ScGe2BiO6 (Amm2) | LAK (remark: doubtful: it includes the strain energy of another functional's geometry) | enthalpy of formation: -1.65 eV atom⁻¹
Co3Ni3Cd2C2 (No. 47) | GGA-PBE | enthalpy of formation: 0.06 eV atom⁻¹